| Crystal | System | Functional | Remark | Result |
|---|---|---|---|---|
| hydroxylated α-Al2O3(0001) (15.3 bridging OH/nm²) | band of the antisymmetric C-H stretch of CH3 bonded to C (mixed with the C-H stretch of CH2 bonded to two C; 2 modes per cell) at the reacting site after the step O-H* + Si(nPr)Cl3 → O-Si(nPr)Cl2* + HCl, 1.4 nm² surface cell | rev-vdW-DF2 | not checked against measurements; the product may have lower forms | IR intensity per cell with the field normal to the surface 11 km/mol |
| reaction Ni(CO)4* → Ni(CO)3* + CO* on Ni-terminated δ-Ni2Si(100) (axes b < a < c) precovered with 4.8 I per nm² | supercell area of 1.05 nm² | harmonic transition-state theory on rev-vdW-DF2 | this method missed its lab check on clean surfaces' barriers; the saddle has no imaginary mode on a rigid slab; the layer rearranges into a higher form than its reference, and a lower one may exist; may be too fast, as any rise to the separated fragments isn't counted | log10 of the reactive sticking probability at 300 °C, assuming no blocking by the layer 0.0 |